Calculated properties

SbAl3N2P2 (P3m1); DFT (LDA); calculated band gap 0.00 eV
NbAu2 (P6/mmm), -1.5% biaxial strain in the (11-20) plane; DFT-r2SCAN; density of states within about 0.2 eV of the Fermi level 0.294 states/eV per atom; energy relative to the unstrained cell 9.407 meV/atom; mean in-plane stress, positive in tension -5.946 GPa